HSE run on CdPb4TeSe4 [I4/m, No. 87] (remark: doubtful: the cell and its end members may not have kept one structure) finished: mixing enthalpy with respect to I4/m Pb4CdTe5 and I4/m Pb4CdSe5 = 11.48 meV atom⁻¹
r²SCAN run on CdPb4Te2Se3 [Cm, No. 8] (remark: doubtful: the cell and its end members may not have kept one structure) finished: mixing enthalpy with respect to I4/m Pb4CdTe5 and I4/m Pb4CdSe5 = 15.58 meV atom⁻¹